Simulation summary

| Compound | Symmetry | System | Functional | Minimum optical phonon frequency ω_min at the Γ point (imaginary modes negative) [cm⁻¹] |
|---|---|---|---|---|
| RuVF6 | R-3, no. 148 | - | PET-OMat-S (machine-learned potential) | 115.2 |
| Zr2S | P63/mmc, no. 194 | -1.5% uniaxial deformation along [0001] | PET-OMAD-S (machine-learned potential) | 68.54 |